{"formula": "Ti2MnFe9N3", "sg": "P-3m1", "xc": "MACE-MPA-0 (machine-learned potential)", "compression modulus [GPa]": 190}
{"formula": "Hf4Sn2SiGeO16", "sg": "Pmmm", "xc": "SevenNet-0+D3(BJ) (machine-learned potential)", "compression modulus [GPa]": 211}
{"formula": "Sn2CdCaO6", "sg": "No. 146", "xc": "MACE-MPA-0+D3(BJ) (machine-learned potential)", "compression modulus [GPa]": 135}
{"formula": "NaCl-type SnS", "xc": "PBEsol", "compression modulus [GPa]": 64, "experiment": "SnS (alpha): bulk modulus = 36.6 GPa"}
{"formula": "SnGeSi2O8", "sg": "Cmm2", "xc": "PBEsol+D3", "compression modulus [GPa]": 242}
{"formula": "GaVSb", "sg": "No. 151", "xc": "PET-OMat-S (machine-learned potential)", "compression modulus [GPa]": 125}
{"formula": "Ti4HfN5", "sg": "No. 87", "xc": "MACE-MPA-0 (machine-learned potential)", "compression modulus [GPa]": 255}
{"formula": "Zr4CN3", "sg": "Pm-3m", "xc": "PBEsol", "compression modulus [GPa]": 263}
{"formula": "Ag3AlCo8Ta4", "sg": "No. 139", "xc": "PET-OMat-S (machine-learned potential)", "compression modulus [GPa]": 194}
{"formula": "Al2AsSb", "sg": "No. 8", "xc": "PBEsol", "compression modulus [GPa]": 61}
{"formula": "PbCaBa2O", "sg": "No. 123", "xc": "MACE-MPA-0 (machine-learned potential)", "compression modulus [GPa]": 39}
{"formula": "SnCSi22", "sg": "No. 38", "xc": "PET-MAD-S 1.6 (machine-learned potential)", "compression modulus [GPa]": 89}
{"formula": "NiCr2Te4", "sg": "C2/m", "xc": "MACE-MPA-0 (machine-learned potential)", "compression modulus [GPa]": 60}
{"formula": "TiCoNi2Al2", "sg": "P3m1", "xc": "SevenNet-0 (machine-learned potential)", "compression modulus [GPa]": 175}
{"formula": "AlInY2O6", "sg": "No. 146", "xc": "SevenNet-0 (machine-learned potential)", "compression modulus [GPa]": 127}
{"formula": "Bi2Ag2SeS3", "sg": "No. 166", "xc": "PET-OMat-S (machine-learned potential)", "compression modulus [GPa]": 57}